Computed values

r2SCAN+rVV10 gives a Si atom (bonded to 3 O and C) of intact adsorbed Si(nPr)(OMe)3 on clean Ru(0001) surface (coverage 0.63 × 10¹⁴ cm⁻²) a distance from Si to its nearest bonded O neighbour of 1.63 Å, a longest Si–O bond length of 1.66 Å, an internuclear distance of the silicon-carbon bond of 1.84 Å and a perpendicular height above the outermost heavy atom of the adsorbate-free substrate of 3.1 Å.

r2SCAN+rVV10 gives a surface Si atom (bonded to 3 O, and to O of the adsorbate; 1.5 Å below the adsorbate-free surface's top heavy atom) beside reacted atomic O (turned into H2NO (with NH2 from the slab, on Si)) on (101) facet of SiO<sub>2</sub> in the α-cristobalite phase capped with 4.9 NH<sub>2</sub> per nm² (coverage 0.61 × 10¹⁴ cm⁻²) (remark: one of several forms of this termination; the surface is metastable, as it has a lower form; other products may be lower) a distance from Si to its nearest bonded O neighbour of 1.61 Å, a longest Si–O bond length of 1.62 Å and a Si(surface)-O(adsorbate) bond distance of 1.64 Å.